Calculated properties

Electrons in SrThBr6 (Pmma) was studied in r2SCAN + spin-orbit coupling (remark: The electrons are so heavy that they may hop rather than move in bands, which the calculation assumes), where its thermopower at 900 K for a doping level of 1e+18 cm⁻³ equals -804 uV/K, its thermopower at 900 K for a doping level of 1e+19 cm⁻³ equals -606 uV/K, its thermopower at 900 K for a doping level of 1e+20 cm⁻³ equals -407 uV/K and its thermopower at 900 K for a doping level of 1e+21 cm⁻³ equals -208 uV/K.

Within r2SCAN + spin-orbit coupling, electrons in clinoenstatite (MgSiO3) (P21/c) is found to have a thermopower at 900 K for a doping level of 1e+18 cm⁻³ of -531 uV/K, a thermopower at 900 K for a doping level of 1e+19 cm⁻³ of -335 uV/K and a thermopower at 900 K for a doping level of 1e+20 cm⁻³ of -153 uV/K.

Within r2SCAN + spin-orbit coupling, p-type transport in trigonal Cs3As5O9 (P31m, trigonal) is found to have a thermopower at 900 K for a doping level of 1e+18 cm⁻³ of 780 uV/K, a thermopower at 900 K for a doping level of 1e+19 cm⁻³ of 582 uV/K, a thermopower at 900 K for a doping level of 1e+20 cm⁻³ of 383 uV/K and a thermopower at 900 K for a doping level of 1e+21 cm⁻³ of 179 uV/K.

Within r2SCAN + spin-orbit coupling, p-type transport in orthorhombic ordered Sr0.5Ca0.5SnO3 (Pmn21, orthorhombic) is found to have a thermopower at 900 K for a doping level of 1e+18 cm⁻³ of 833 uV/K, a thermopower at 900 K for a doping level of 1e+19 cm⁻³ of 635 uV/K, a thermopower at 900 K for a doping level of 1e+20 cm⁻³ of 437 uV/K and a thermopower at 900 K for a doping level of 1e+21 cm⁻³ of 241 uV/K.

Free carriers (electrons) in orthorhombic CsAgBr2 (Cmcm, orthorhombic) was studied in r2SCAN + spin-orbit coupling, where its thermopower at 900 K for a doping level of 1e+18 cm⁻³ equals -498 uV/K, its thermopower at 900 K for a doping level of 1e+19 cm⁻³ equals -302 uV/K and its thermopower at 900 K for a doping level of 1e+20 cm⁻³ equals -128 uV/K.

P-type transport in orthorhombic MgTe2O5 (Pbcn, orthorhombic) was studied in HSE06 + spin-orbit coupling, where its thermopower at 900 K for a doping level of 1e+18 cm⁻³ equals 600 uV/K, its thermopower at 900 K for a doping level of 1e+19 cm⁻³ equals 403 uV/K, its thermopower at 900 K for a doping level of 1e+20 cm⁻³ equals 212 uV/K and its thermopower at 900 K for a doping level of 1e+21 cm⁻³ equals 70 uV/K.

Free carriers (electrons) in triclinic CaGe2O5 (P-1, triclinic) was studied in r2SCAN + spin-orbit coupling, where its thermopower at 900 K for a doping level of 1e+18 cm⁻³ equals -506 uV/K, its thermopower at 900 K for a doping level of 1e+19 cm⁻³ equals -311 uV/K and its thermopower at 900 K for a doping level of 1e+20 cm⁻³ equals -135 uV/K.

P-type transport in rhombohedral Mg3MoO6 (R-3, rhombohedral) was studied in r2SCAN + spin-orbit coupling (remark: The holes are so heavy that they may hop rather than move in bands, which the calculation assumes), where its thermopower at 900 K for a doping level of 1e+18 cm⁻³ equals 848 uV/K, its thermopower at 900 K for a doping level of 1e+19 cm⁻³ equals 649 uV/K, its thermopower at 900 K for a doping level of 1e+20 cm⁻³ equals 451 uV/K and its thermopower at 900 K for a doping level of 1e+21 cm⁻³ equals 252 uV/K.

Within r2SCAN + spin-orbit coupling, p-type transport in rhombohedral Al2(CN2)3 (R-3c, rhombohedral) is found to have a thermopower at 900 K for a doping level of 1e+18 cm⁻³ of 827 uV/K, a thermopower at 900 K for a doping level of 1e+19 cm⁻³ of 628 uV/K, a thermopower at 900 K for a doping level of 1e+20 cm⁻³ of 430 uV/K and a thermopower at 900 K for a doping level of 1e+21 cm⁻³ of 233 uV/K.

Electrons in GaSe2 (P1) was studied in HSE06 + spin-orbit coupling, where its thermopower at 900 K for a doping level of 1e+18 cm⁻³ equals -652 uV/K, its thermopower at 900 K for a doping level of 1e+19 cm⁻³ equals -456 uV/K, its thermopower at 900 K for a doping level of 1e+20 cm⁻³ equals -268 uV/K and its thermopower at 900 K for a doping level of 1e+21 cm⁻³ equals -118 uV/K.

Within r2SCAN + spin-orbit coupling, p-type transport in pyrochlore calcium pyrotantalate is found to have a thermopower at 900 K for a doping level of 1e+18 cm⁻³ of 819 uV/K, a thermopower at 900 K for a doping level of 1e+19 cm⁻³ of 621 uV/K, a thermopower at 900 K for a doping level of 1e+20 cm⁻³ of 423 uV/K and a thermopower at 900 K for a doping level of 1e+21 cm⁻³ of 225 uV/K.

Free carriers (electrons) in rhombohedral potassium hexafluorophosphate (R-3, rhombohedral) was studied in r2SCAN + spin-orbit coupling, where its thermopower at 900 K for a doping level of 1e+18 cm⁻³ equals -572 uV/K, its thermopower at 900 K for a doping level of 1e+19 cm⁻³ equals -375 uV/K and its thermopower at 900 K for a doping level of 1e+20 cm⁻³ equals -187 uV/K.

Free carriers (electrons) in tetragonal Na2PdH2 (I4/mmm, tetragonal) was studied in HSE06 + spin-orbit coupling, where its thermopower at 900 K for a doping level of 1e+18 cm⁻³ equals -59 uV/K, its thermopower at 900 K for a doping level of 1e+19 cm⁻³ equals -60 uV/K, its thermopower at 900 K for a doping level of 1e+20 cm⁻³ equals -66 uV/K and its thermopower at 900 K for a doping level of 1e+21 cm⁻³ equals -57 uV/K.

Within r2SCAN + spin-orbit coupling, holes in CaZn(SO4)2 (C2/m) is found to have a thermopower at 900 K for a doping level of 1e+18 cm⁻³ of 844 uV/K, a thermopower at 900 K for a doping level of 1e+19 cm⁻³ of 646 uV/K, a thermopower at 900 K for a doping level of 1e+20 cm⁻³ of 448 uV/K and a thermopower at 900 K for a doping level of 1e+21 cm⁻³ of 257 uV/K.

Free carriers (electrons) in monoclinic CaTiSi2O7 (C2, monoclinic) was studied in r2SCAN + spin-orbit coupling (remark: The electrons are so heavy that they may hop rather than move in bands, which the calculation assumes), where its thermopower at 900 K for a doping level of 1e+18 cm⁻³ equals -901 uV/K, its thermopower at 900 K for a doping level of 1e+19 cm⁻³ equals -703 uV/K, its thermopower at 900 K for a doping level of 1e+20 cm⁻³ equals -505 uV/K and its thermopower at 900 K for a doping level of 1e+21 cm⁻³ equals -308 uV/K.

Within r2SCAN + spin-orbit coupling, electrons in TeSe2 (R-3m) (remark: The undoped crystal's own electrons and holes change the coefficient by 10 μV/K or more up to 10¹⁸ per cm³ at 300 K, up to 10¹⁹ at 600 K and up to 10²⁰ at 900 K, and the second set's often at heavier doping and lower temperature too. Those values hang on the gap, and on giving electrons and holes the same relaxation time. r2SCAN usually makes a gap too narrow. HSE06 gives these bands a gap of 0.32 eV) is found to have a thermopower at 900 K for a doping level of 1e+18 cm⁻³ of -35 uV/K, a thermopower at 900 K for a doping level of 1e+19 cm⁻³ of -67 uV/K and a thermopower at 900 K for a doping level of 1e+20 cm⁻³ of -130 uV/K.

Within HSE06 + spin-orbit coupling, free carriers (electrons) in hexagonal Rh6Sn5B2 (P-62m, hexagonal) is found to have a thermopower at 900 K for a doping level of 1e+18 cm⁻³ of 4 uV/K, a thermopower at 900 K for a doping level of 1e+19 cm⁻³ of 4 uV/K, a thermopower at 900 K for a doping level of 1e+20 cm⁻³ of 4 uV/K and a thermopower at 900 K for a doping level of 1e+21 cm⁻³ of -2 uV/K.

Free carriers (electrons) in monoclinic lithium trititanate (P21/m, monoclinic) was studied in r2SCAN + spin-orbit coupling, where its thermopower at 900 K for a doping level of 1e+18 cm⁻³ equals -786 uV/K, its thermopower at 900 K for a doping level of 1e+19 cm⁻³ equals -587 uV/K, its thermopower at 900 K for a doping level of 1e+20 cm⁻³ equals -389 uV/K and its thermopower at 900 K for a doping level of 1e+21 cm⁻³ equals -196 uV/K.

P-type transport in cubic SrSnF6 (Fm-3m, cubic) was studied in HSE06 + spin-orbit coupling (remark: The holes are so heavy that they may hop rather than move in bands, which the calculation assumes), where its thermopower at 900 K for a doping level of 1e+18 cm⁻³ equals 909 uV/K, its thermopower at 900 K for a doping level of 1e+19 cm⁻³ equals 711 uV/K, its thermopower at 900 K for a doping level of 1e+20 cm⁻³ equals 512 uV/K and its thermopower at 900 K for a doping level of 1e+21 cm⁻³ equals 313 uV/K.

Within HSE06 + spin-orbit coupling, electrons in BaHf(PO4)2 (C2/m) is found to have a thermopower at 900 K for a doping level of 1e+18 cm⁻³ of -727 uV/K, a thermopower at 900 K for a doping level of 1e+19 cm⁻³ of -529 uV/K, a thermopower at 900 K for a doping level of 1e+20 cm⁻³ of -332 uV/K and a thermopower at 900 K for a doping level of 1e+21 cm⁻³ of -145 uV/K.

Free carriers (electrons) in hexagonal TbAgPb (P63mc, hexagonal) was studied in r2SCAN + spin-orbit coupling (remark: The undoped crystal's own electrons and holes change the coefficient by 10 μV/K or more up to 10²¹ per cm³ at 300 K, up to 10²¹ at 600 K and up to 10²¹ at 900 K, and the second set's often at heavier doping and lower temperature too. Those values hang on the overlap, and on giving electrons and holes the same relaxation time. r2SCAN can close a real gap. In the DFT code and without spin-orbit coupling, HSE06 gives these bands no gap), where its thermopower at 900 K for a doping level of 1e+18 cm⁻³ equals -33 uV/K, its thermopower at 900 K for a doping level of 1e+19 cm⁻³ equals -33 uV/K, its thermopower at 900 K for a doping level of 1e+20 cm⁻³ equals -35 uV/K and its thermopower at 900 K for a doping level of 1e+21 cm⁻³ equals -43 uV/K.

Within HSE06 + spin-orbit coupling, p-type transport in trigonal YSc2N3 (P-3m1, trigonal) is found to have a thermopower at 900 K for a doping level of 1e+18 cm⁻³ of 489 uV/K, a thermopower at 900 K for a doping level of 1e+19 cm⁻³ of 448 uV/K, a thermopower at 900 K for a doping level of 1e+20 cm⁻³ of 258 uV/K and a thermopower at 900 K for a doping level of 1e+21 cm⁻³ of 102 uV/K.

Holes in HgIn2S4 (Fd-3m) was studied in HSE06 + spin-orbit coupling, where its thermopower at 900 K for a doping level of 1e+18 cm⁻³ equals 801 uV/K, its thermopower at 900 K for a doping level of 1e+19 cm⁻³ equals 606 uV/K, its thermopower at 900 K for a doping level of 1e+20 cm⁻³ equals 408 uV/K and its thermopower at 900 K for a doping level of 1e+21 cm⁻³ equals 211 uV/K.

Within HSE06 + spin-orbit coupling, free carriers (electrons) in cubic Ba4AgSb3O12 (Im-3m, cubic) is found to have a thermopower at 900 K for a doping level of 1e+18 cm⁻³ of -468 uV/K, a thermopower at 900 K for a doping level of 1e+19 cm⁻³ of -274 uV/K and a thermopower at 900 K for a doping level of 1e+20 cm⁻³ of -108 uV/K.

Within HSE06 + spin-orbit coupling, p-type transport in rhombohedral AlSiSe (R-3m, rhombohedral) is found to have a thermopower at 900 K for a doping level of 1e+18 cm⁻³ of 630 uV/K, a thermopower at 900 K for a doping level of 1e+19 cm⁻³ of 433 uV/K, a thermopower at 900 K for a doping level of 1e+20 cm⁻³ of 243 uV/K and a thermopower at 900 K for a doping level of 1e+21 cm⁻³ of 95 uV/K.

Within r2SCAN + spin-orbit coupling, p-type transport in rhombohedral Rb2BaMo2O8 (R-3m, rhombohedral) (remark: The holes are so heavy that they may hop rather than move in bands, which the calculation assumes) is found to have a thermopower at 900 K for a doping level of 1e+18 cm⁻³ of 885 uV/K, a thermopower at 900 K for a doping level of 1e+19 cm⁻³ of 686 uV/K, a thermopower at 900 K for a doping level of 1e+20 cm⁻³ of 488 uV/K and a thermopower at 900 K for a doping level of 1e+21 cm⁻³ of 291 uV/K.

Free carriers (electrons) in monoclinic BaSi(PO4)2 (C2/m, monoclinic) was studied in HSE06 + spin-orbit coupling, where its thermopower at 900 K for a doping level of 1e+18 cm⁻³ equals -554 uV/K, its thermopower at 900 K for a doping level of 1e+19 cm⁻³ equals -357 uV/K, its thermopower at 900 K for a doping level of 1e+20 cm⁻³ equals -172 uV/K and its thermopower at 900 K for a doping level of 1e+21 cm⁻³ equals -54 uV/K.

P-type transport in trigonal YHfSbO6 (P-31c, trigonal) was studied in r2SCAN + spin-orbit coupling (remark: The holes are so heavy that they may hop rather than move in bands, which the calculation assumes), where its thermopower at 900 K for a doping level of 1e+18 cm⁻³ equals 889 uV/K, its thermopower at 900 K for a doping level of 1e+19 cm⁻³ equals 691 uV/K, its thermopower at 900 K for a doping level of 1e+20 cm⁻³ equals 493 uV/K and its thermopower at 900 K for a doping level of 1e+21 cm⁻³ equals 293 uV/K.

P-type transport in rhombohedral RbPt2Se3 (R-3m, rhombohedral) was studied in HSE06 + spin-orbit coupling, where its thermopower at 900 K for a doping level of 1e+18 cm⁻³ equals 755 uV/K, its thermopower at 900 K for a doping level of 1e+19 cm⁻³ equals 559 uV/K, its thermopower at 900 K for a doping level of 1e+20 cm⁻³ equals 362 uV/K and its thermopower at 900 K for a doping level of 1e+21 cm⁻³ equals 176 uV/K.

P-type transport in monoclinic Ag2Ga2GeO6 (C2/m, monoclinic) was studied in r2SCAN + spin-orbit coupling, where its thermopower at 900 K for a doping level of 1e+18 cm⁻³ equals 753 uV/K, its thermopower at 900 K for a doping level of 1e+19 cm⁻³ equals 558 uV/K, its thermopower at 900 K for a doping level of 1e+20 cm⁻³ equals 359 uV/K and its thermopower at 900 K for a doping level of 1e+21 cm⁻³ equals 163 uV/K.

Within r2SCAN + spin-orbit coupling, free carriers (electrons) in trigonal CaZn2P2 (P-3m1, trigonal) (remark: The undoped crystal's own electrons and holes change the coefficient by 10 μV/K or more up to 10¹⁸ per cm³ at 900 K, and the second set's often at heavier doping and lower temperature too. Those values hang on the gap, and on giving electrons and holes the same relaxation time. r2SCAN usually makes a gap too narrow. HSE06 gives these bands a gap of 1.51 eV) is found to have a thermopower at 900 K for a doping level of 1e+18 cm⁻³ of -656 uV/K, a thermopower at 900 K for a doping level of 1e+19 cm⁻³ of -474 uV/K, a thermopower at 900 K for a doping level of 1e+20 cm⁻³ of -281 uV/K and a thermopower at 900 K for a doping level of 1e+21 cm⁻³ of -116 uV/K.

P-type transport in scheelite-type sodium technetate(VII) (I41/a, tetragonal) was studied in HSE06 + spin-orbit coupling, where its thermopower at 900 K for a doping level of 1e+18 cm⁻³ equals 889 uV/K, its thermopower at 900 K for a doping level of 1e+19 cm⁻³ equals 691 uV/K, its thermopower at 900 K for a doping level of 1e+20 cm⁻³ equals 493 uV/K and its thermopower at 900 K for a doping level of 1e+21 cm⁻³ equals 296 uV/K.